DFT results

compound & symmetry & case & theory & remark & result \\
\hline
cubic BeS4Zn3 & P-43m & - & HSE06 & doubtful: it includes the strain energy of another functional's geometry & mixing energy relative to BeS and ZnS in the F-43m structure 24.12 meV atom⁻¹ \\
2H-MoSe2 & P63/mmc & W incorporated on the Mo sublattice (W_Mo), 1/8 substitution & rev-vdW-DF2 & - & energy of substitution 0.38 eV \\
Li2ClF & P4/mmm & (110) surface, 7.1 Å film & r2SCAN & - & E_surf -0.05 J m⁻² \\
WNbO4 & Cmmm & (010) surface, 3.5 Å film & r2SCAN & - & density of states N(E) averaged over approximately EF ± 0.2 eV 0.462 states/eV per atom \\
RuNiGe2 & Pmn21 & (010) surface, 17.0 Å film & PBE & - & average nearest-neighbor distance 2.421 angstrom; distance between the top and bottom atomic planes of the slab 15.99 angstrom; minimum interatomic distance 2.394 angstrom \\
monoclinic GaNbS2Se2 & Pm & - & optB88-vdW & - & formation energy -0.74 eV atom⁻¹ \\
BiSbSe2Te & R3m & - & SCAN & doubtful: it includes the strain energy of another functional's geometry & formation energy -0.19 eV atom⁻¹ \\
monoclinic AgIn3Na2S6 & C2/m & - & PBEsol & - & atomic volume 20.1 A^3/atom \\
AuCu3-type ScIn3 & Pm-3m & - & LDA & doubtful & density of states N(E) averaged over approximately EF ± 0.2 eV 0.518 states/eV per atom; Fermi-surface average of vF 5.694 10⁵ m/s \\
SrGa2 & P6/mmm & neutral O interstitial, 24-atom cell, Sr-rich & PBE & doubtful: it includes the strain energy of another functional's geometry & ΔEf -3.18 eV \\
trigonal ordered WS0.25Se1.75 & P3m1 & neutral Se self-interstitial (Se_i), 36-atom supercell, referenced to the pure elements & PET-OMat-S (machine-learned potential) & doubtful: it includes the strain energy of another functional's geometry & ΔEf 3.38 eV \\
CdAl2S4 & I41/amd & Bi substituting for Cd, 1 in 4 & LAK & doubtful: it includes the strain energy of another functional's geometry & energy of substitution 3.66 eV \\